Task: estimate the r²SCAN+rVV10 result for cubic TaC(100) on a cubic Ca3BiN(100) substrate.
Answer: shortest interfacial contact distance 1.87 angstrom and interfacial dipole 1.52 eV

Q: What does r²SCAN+rVV10 give for cubic Al(110) on a cubic AlAs(110) substrate?
A: The shortest interfacial contact distance is 2.49 angstrom and the interfacial dipole is -0.400 eV.

Task: estimate the r²SCAN+rVV10 result for I4/mmm TiH2(112) on I-42d AgGaTe2(110).
Answer: shortest interfacial contact distance 2.30 angstrom and interfacial dipole -1.26 eV

Task: estimate the r²SCAN+rVV10 result for orthorhombic NiB(110) on a hexagonal K3Sb(0001) substrate, fit 3.
Answer: shortest interfacial contact distance 2.48 angstrom and interfacial dipole 2.93 eV

Task: estimate the r²SCAN+rVV10 result for Im-3m Nb(110) on Cmce LaOS(110).
Answer: shortest interfacial contact distance 2.03 angstrom and interfacial dipole 2.35 eV

Q: What does r²SCAN+rVV10 give for orthorhombic YSi(010) on a cubic TaRuSb(110) substrate?
A: The shortest interfacial contact distance is 2.67 angstrom and the interfacial dipole is -1.81 eV.

Q: What does r²SCAN+rVV10 give for Fm-3m Au(111) on I4/mcm KN3(100), fit 2?
A: The shortest interfacial contact distance is 2.42 angstrom and the interfacial dipole is 1.18 eV.

Q: What does r²SCAN+rVV10 give for orthorhombic ZrSi2(001) on a hexagonal BaAgP(10-12) substrate?
A: The shortest interfacial contact distance is 2.26 angstrom and the interfacial dipole is 1.55 eV.

Q: What does r²SCAN+rVV10 give for P63/mmc Zn(0001) on P-4m2 CdZnTe2(100) [zincblende (110)]?
A: The shortest interfacial contact distance is 2.69 angstrom and the interfacial dipole is -0.381 eV.

Q: What does r²SCAN+rVV10 give for cubic Al(100) on a tetragonal Ca4P2O(001) substrate, fit 2?
A: The shortest interfacial contact distance is 2.45 angstrom and the interfacial dipole is 1.70 eV.

Q: What does r²SCAN+rVV10 give for cubic Ag(111) on a rhombohedral NiTiO3(0001) substrate?
A: The shortest interfacial contact distance is 2.67 angstrom and the interfacial dipole is 0.401 eV.

Q: What does r²SCAN+rVV10 give for tetragonal BaSrTi2O6(100) [perovskite (110)] on an orthorhombic Bi2Al4O9(010) substrate?
A: The shortest interfacial contact distance is 2.30 angstrom.